[r²SCAN] amorphous In-Ga-Zn-O (In:Ga:Zn = 2:2:1), O atom (bonded to 1 In, 1 Ga and 1 Zn; 3.07 Å from the defect) at interstitial H (charge -1; as a hydroxyl; nearest metals Ga at 2.7 Å, Zn at 2.7 Å, In at 2.9 Å, In at 2.9 Å and In at 3.1 Å) (remark: such values missed their lab check; a learned potential made the glass; metals trap two of the electrons, and in HSE06 such forms are almost never as stable as charge +1): C_Q (e²qQ/h) of ¹⁷O = -4.31 MHz, asymmetry η_Q of the quadrupole coupling tensor = 0.78
[HSE06 on r2SCAN geometries] amorphous In-Ga-Zn-O (In:Ga:Zn = 1:3:2), O atom (bonded to 1 Ga and 2 Zn; 2.76 Å from the defect) at an O vacancy (charge +2; the missing O was bonded to 1 In, 1 Ga and 1 Zn; nearest metals Zn at 2.4 Å, In at 2.9 Å, Ga at 3.2 Å, Ga at 3.3 Å and Ga at 3.4 Å) (remark: such values missed their lab check; a learned potential made the glass): C_Q (e²qQ/h) of ¹⁷O = -5.08 MHz
[LAK on r2SCAN geometries] amorphous In-Zn-O with In:Zn = 1:1, O atom (of a hydroxyl; neighbours In at 2.16 Å (which has 6 O), In at 2.18 Å (5 O); H at 0.986 Å; 0.99 Å from the defect) at interstitial H (charge -1; as a hydroxyl; nearest metals In at 2.6 Å, In at 2.6 Å, Zn at 2.7 Å, In at 2.7 Å and In at 2.9 Å) (remark: such values missed their lab check; a learned potential made the glass; it may ionize in a larger cell; metals trap two of the electrons, and in HSE06 such forms are almost never as stable as charge +1): C_Q (e²qQ/h) of ¹⁷O = 6.85 MHz, asymmetry η_Q of the quadrupole coupling tensor = 0.58
[r²SCAN] amorphous In-Ga-Zn-O (In:Ga:Zn = 4:1:1), O atom (bonded to 2 In, 1 Ga and 1 Zn; 2.74 Å from the defect) at an O vacancy holding two H (charge +2; as one H on metal and a hydroxyl; the missing O was bonded to 3 In and 1 Ga; nearest metals In at 2.2 Å, In at 2.2 Å, In at 2.3 Å, Ga at 2.4 Å and In at 3.1 Å) (remark: such values missed their lab check; a learned potential made the glass): C_Q (e²qQ/h) of ¹⁷O = -2.89 MHz, asymmetry η_Q of the quadrupole coupling tensor = 0.34
[r²SCAN] amorphous In2O3 (a-In2O3), O atom (bonded to 4 In; 3.37 Å from the defect) at an O vacancy holding one H (charge +1; as H on metal; the missing O was bonded to 3 In; nearest metals In at 1.9 Å, In at 2.0 Å, In at 2.9 Å, In at 3.6 Å and In at 3.7 Å) (remark: such values missed their lab check; a learned potential made the glass): C_Q (e²qQ/h) of ¹⁷O = -3.29 MHz, asymmetry η_Q of the quadrupole coupling tensor = 0.67
[HSE06 on r2SCAN geometries] amorphous Ga2O3 (a-Ga2O3), O atom (bonded to 3 Ga; 1.80 Å from the defect) at interstitial H (charge -1; as a hydroxyl; nearest metals Ga at 2.4 Å, Ga at 2.6 Å, Ga at 2.7 Å, Ga at 2.8 Å and Ga at 2.9 Å) (remark: such values missed their lab check; a learned potential made the glass; metals trap two of the electrons, and in HSE06 such forms are almost never as stable as charge +1; includes a lasting rearrangement of the glass; the sign means little, as η is near 1): C_Q (e²qQ/h) of ¹⁷O = -4.82 MHz
[LAK on r2SCAN geometries] amorphous In-Ga oxide (In:Ga = 3:1), O atom (bonded to 2 In and 1 Ga; 3.64 Å from the defect) at an O vacancy holding two H (charge 0; as two H on metals; the missing O was bonded to 3 In; nearest metals In at 1.9 Å, In at 2.1 Å, In at 2.1 Å, In at 3.7 Å and In at 3.7 Å) (remark: such values missed their lab check; a learned potential made the glass): C_Q (e²qQ/h) of ¹⁷O = 4.80 MHz
[r2SCAN with semicore states] amorphous In-Ga-O with In:Ga = 1:1, O atom (bonded to 1 In and 2 Ga at 1.82 to 2.14 Å), defect-free, quenched sample 4 (remark: such values missed their lab check; a learned potential made the glass): C_Q (e²qQ/h) of ¹⁷O = 6.48 MHz
[r²SCAN] amorphous In-Ga-Zn oxide (In:Ga:Zn = 4:2:3), O atom (bonded to 2 In, 1 Ga and 1 Zn at 1.88 to 2.43 Å), defect-free, quenched sample 2 (remark: such values missed their lab check; a learned potential made the glass; the sign means little, as η is near 1): C_Q (e²qQ/h) of ¹⁷O = 1.66 MHz, asymmetry η_Q of the quadrupole coupling tensor = 0.95
[LAK on r2SCAN geometries] amorphous In-Ga-O with In:Ga = 2:1, O atom (bonded to 3 In; 3.15 Å from the defect) at interstitial H (charge -1; as a hydroxyl; nearest metals Ga at 2.4 Å, In at 2.7 Å, In at 2.8 Å, In at 2.8 Å and In at 3.2 Å) (remark: such values missed their lab check; a learned potential made the glass; it may ionize in a larger cell; metals trap two of the electrons, and in HSE06 such forms are almost never as stable as charge +1): C_Q (e²qQ/h) of ¹⁷O = 4.31 MHz
[r²SCAN] amorphous In-Zn-O with In:Zn = 1:3, O atom (bonded to 2 In and 2 Zn; to 2 In and 1 Zn without the defect; 3.46 Å from the defect) at an O vacancy holding one H (charge +1; as H on metal; the missing O was bonded to 2 In and 2 Zn; nearest metals Zn at 1.8 Å, In at 2.2 Å, In at 2.4 Å, Zn at 2.6 Å and Zn at 3.0 Å) (remark: such values missed their lab check; a learned potential made the glass; the sign means little, as η is near 1): C_Q (e²qQ/h) of ¹⁷O = -3.02 MHz, asymmetry η_Q of the quadrupole coupling tensor = 0.99
[r²SCAN] amorphous InGaZnO4, O atom (bonded to 1 In, 1 Ga and 2 Zn at 1.91 to 2.35 Å), defect-free, quenched sample 7 (remark: such values missed their lab check; a learned potential made the glass): C_Q (e²qQ/h) of ¹⁷O = -1.25 MHz, asymmetry η_Q of the quadrupole coupling tensor = 0.69
[r²SCAN] amorphous Ga-Zn-O with Ga:Zn = 1:1, O atom (bonded to 1 Ga and 3 Zn; 2.89 Å from the defect) at an O vacancy holding one H (charge +1; as H on metal; the missing O was bonded to 3 Ga; nearest metals Ga at 1.7 Å, Ga at 2.0 Å, Ga at 2.7 Å, Zn at 3.2 Å and Zn at 3.2 Å) (remark: such values missed their lab check; a learned potential made the glass): C_Q (e²qQ/h) of ¹⁷O = 2.89 MHz, asymmetry η_Q of the quadrupole coupling tensor = 0.64
[LAK on r2SCAN geometries] amorphous In-Ga-Zn-O (In:Ga:Zn = 5:1:6), O atom (bonded to 2 In and 2 Zn; 3.94 Å from the defect) at interstitial H (charge +1; as a hydroxyl; nearest metals In at 2.6 Å, In at 2.6 Å, In at 2.7 Å, In at 2.8 Å and Zn at 3.5 Å) (remark: such values missed their lab check; a learned potential made the glass; includes a lasting rearrangement of the glass): C_Q (e²qQ/h) of ¹⁷O = -1.17 MHz
[r²SCAN] amorphous In-Ga-Zn-O (In:Ga:Zn = 1:1:2), O atom (bonded to 2 In, 1 Ga and 1 Zn; 3.67 Å from the defect) at interstitial H (charge +1; as a hydroxyl; nearest metals Ga at 2.4 Å, Ga at 2.6 Å, In at 2.8 Å, Zn at 3.1 Å and In at 3.3 Å) (remark: such values missed their lab check; a learned potential made the glass): C_Q (e²qQ/h) of ¹⁷O = -2.13 MHz, asymmetry η_Q of the quadrupole coupling tensor = 0.67
[r²SCAN] amorphous In-Ga-Zn oxide (In:Ga:Zn = 2:1:2), O atom (bonded to 2 In and 2 Zn; 3.01 Å from the defect) at an O vacancy holding one H (charge -1; as H on metal; the missing O was bonded to 1 In, 1 Ga and 1 Zn; nearest metals Ga at 1.8 Å, Zn at 2.0 Å, In at 2.5 Å, Zn at 3.0 Å and Zn at 3.3 Å) (remark: such values missed their lab check; a learned potential made the glass; it may ionize in a larger cell; metals trap two of the electrons, and in HSE06 such forms are almost never as stable as charge +1; includes a lasting rearrangement of the glass; the sign means little, as η is near 1): C_Q (e²qQ/h) of ¹⁷O = 1.53 MHz, asymmetry η_Q of the quadrupole coupling tensor = 0.93
[r²SCAN] amorphous Ga-Zn-O with Ga:Zn = 5:1, O atom (bonded to 2 Ga and 1 Zn; 3.22 Å from the defect) at an O vacancy (charge 0; the missing O was bonded to 2 Ga and 2 Zn; nearest metals Ga at 1.5 Å, Ga at 1.7 Å, Zn at 2.5 Å, Zn at 2.6 Å and Ga at 3.3 Å) (remark: such values missed their lab check; a learned potential made the glass): C_Q (e²qQ/h) of ¹⁷O = 5.25 MHz, asymmetry η_Q of the quadrupole coupling tensor = 0.15
[r²SCAN] amorphous In-Ga-Zn-O (In:Ga:Zn = 5:1:3), O atom (bonded to 4 In; 3.11 Å from the defect) at interstitial H (charge +1; as a hydroxyl; nearest metals Zn at 2.4 Å, In at 2.6 Å, Ga at 2.6 Å, In at 2.8 Å and In at 3.1 Å) (remark: such values missed their lab check; a learned potential made the glass): C_Q (e²qQ/h) of ¹⁷O = -2.85 MHz, asymmetry η_Q of the quadrupole coupling tensor = 0.25
[r²SCAN] amorphous In-Ga-Zn-O (In:Ga:Zn = 1:1:4), O atom (bonded to 1 In, 1 Ga and 2 Zn at 1.86 to 2.46 Å), defect-free, quenched sample 4 (remark: such values missed their lab check; a learned potential made the glass): C_Q (e²qQ/h) of ¹⁷O = -3.05 MHz, asymmetry η_Q of the quadrupole coupling tensor = 0.85
[HSE06 on r2SCAN geometries] amorphous In-Ga-Zn-O (In:Ga:Zn = 3:1:1), O atom (bonded to 1 In and 2 Ga; 2.23 Å from the defect) at an O vacancy (charge +2; the missing O was bonded to 3 In and 1 Ga; nearest metals Ga at 2.1 Å, In at 2.5 Å, In at 2.5 Å, In at 2.7 Å and In at 3.3 Å) (remark: such values missed their lab check; a learned potential made the glass): C_Q (e²qQ/h) of ¹⁷O = 6.19 MHz
[HSE06 on r2SCAN geometries] amorphous In-Ga-O with In:Ga = 1:2, O atom (bonded to 3 Ga; 2.82 Å from the defect) at an O vacancy holding one H (charge +1; as H on metal; the missing O was bonded to 1 In and 2 Ga; nearest metals Ga at 1.9 Å, Ga at 2.0 Å, In at 2.3 Å, In at 3.3 Å and Ga at 3.5 Å) (remark: such values missed their lab check; a learned potential made the glass): C_Q (e²qQ/h) of ¹⁷O = 6.38 MHz
[HSE06 on r2SCAN geometries] amorphous In-Zn-O with In:Zn = 2:1, O atom (bonded to 2 In and 1 Zn; 2.86 Å from the defect) at an O vacancy holding one H (charge +1; as H on metal; the missing O was bonded to 3 In and 1 Zn; nearest metals Zn at 1.8 Å, In at 2.1 Å, In at 2.3 Å, In at 2.6 Å and In at 3.4 Å) (remark: such values missed their lab check; a learned potential made the glass): C_Q (e²qQ/h) of ¹⁷O = 5.61 MHz
[HSE06 on r2SCAN geometries] amorphous In-Ga-Zn oxide (In:Ga:Zn = 2:1:1), O atom (bonded to 2 Ga and 1 Zn; 2.99 Å from the defect) at interstitial H (charge -1; as H on metal; nearest metals Zn at 1.7 Å, Zn at 1.7 Å, In at 2.5 Å, Ga at 3.0 Å and Zn at 3.2 Å) (remark: such values missed their lab check; a learned potential made the glass; usually not the lowest form at this charge): C_Q (e²qQ/h) of ¹⁷O = 5.20 MHz
[r2SCAN with semicore states] amorphous In-Ga-Zn-O (In:Ga:Zn = 1:3:6), O atom (bonded to 1 Ga and 3 Zn at 1.87 to 2.13 Å), defect-free, quenched sample 4 (remark: such values missed their lab check; a learned potential made the glass): C_Q (e²qQ/h) of ¹⁷O = 0.80 MHz